First-principles data

Compound  System  Method  Remark  Adiabatic electron affinity [eV]
gaseous SiHMeCl  name: chlorohydrido(methyl)silicon  PBE0-D3(BJ)//ωB97X-D3(BJ)  this method's mean absolute error is over its lab check's limit  1.51